Calculated properties

| formula | method | remark | single-path hopping rate in the most favorable direction at 25 °C [s⁻¹] | single-path hopping rate in the most favorable direction at 100 °C [s⁻¹] | single-path hopping rate in the most favorable direction at 250 °C [s⁻¹] | single-path hopping rate in the most favorable direction at 400 °C [s⁻¹] |
|---|---|---|---|---|---|---|
| Hf_1 on Cu(100) | transition-state theory on RPBE with r2SCAN+rVV10's prefactor | the same calculation in r2SCAN+rVV10 missed its lab check on barriers | 2100 | 130000 | 1.5e+07 | 2e+08 |
| single Mo adatom on fcc Co(111) | transition-state theory on RPBE | the same calculation in r2SCAN+rVV10 missed its lab check on barriers | 5.2e+06 | 7.6e+07 | 1.6e+09 | 8.8e+09 |